{"formula": "MgLaNi2Ge2", "sg": "P-3m1", "xc": "PET-OMat-S (machine-learned potential)", "formation energy per atom [eV per atom]": -0.61}
{"formula": "VCu", "sg": "Pm-3m", "xc": "BLYP", "formation energy per atom [eV per atom]": 0.29}
{"formula": "Cs3Au2I", "sg": "Immm", "xc": "hybrid DFT (HSE06)", "formation energy per atom [eV per atom]": -0.75}
{"formula": "Cu1 Pt5", "sg": "Cmmm, orthorhombic", "xc": "BLYP", "formation energy per atom [eV per atom]": -0.08}
{"formula": "Au1 Ge1 P1", "sg": "R3m, rhombohedral", "xc": "PET-OMat-S (machine-learned potential)", "formation energy per atom [eV per atom]": 0.21}
{"formula": "ordered MgInI1.5Br0.5Cl", "sg": "Fmmm, orthorhombic", "xc": "MACE-MPA-0 (machine-learned potential)", "formation energy per atom [eV per atom]": -1.15}
{"formula": "Au1 In1 Ni2", "sg": "P4/mmm, tetragonal", "xc": "DFT-PBEsol", "formation energy per atom [eV per atom]": -0.13}
{"formula": "Ge1 Pt1 Se2 Te2", "sg": "P-1, triclinic", "xc": "optB88-vdW", "remark": "doubtful: it includes the strain energy of another functional's geometry", "formation energy per atom [eV per atom]": -0.22}
{"formula": "Ta2NiAl3", "sg": "R-3m", "xc": "MS-B86bl", "formation energy per atom [eV per atom]": -0.45}
{"formula": "ordered Cd0.2Zn0.8Se0.6Te0.4", "sg": "R3m, rhombohedral", "xc": "DFT (LDA)", "remark": "doubtful: it includes the strain energy of another functional's geometry", "formation energy per atom [eV per atom]": -0.48}
{"formula": "N1 Zr3", "sg": "P6_322, hexagonal", "xc": "DFT-PBEsol", "formation energy per atom [eV per atom]": -1.03}
{"formula": "As1 Lu1 O8 V1 Y1", "sg": "I-4m2, tetragonal", "xc": "DFT-PBEsol", "formation energy per atom [eV per atom]": -2.75}
{"formula": "Rb3VO4", "sg": "P-43m", "xc": "DFT-PBEsol", "formation energy per atom [eV per atom]": -2.11}
{"formula": "ordered AsSbS1.5Se1.5", "sg": "R3m, rhombohedral", "xc": "rVV10", "formation energy per atom [eV per atom]": -0.20}
{"formula": "Au1 I1 Rb2", "sg": "P4/mmm, tetragonal", "xc": "DFT (r2SCAN)", "formation energy per atom [eV per atom]": -1.05}
{"formula": "BaNiZnF6", "sg": "P312", "xc": "rMS-RPBEl", "formation energy per atom [eV per atom]": -2.56}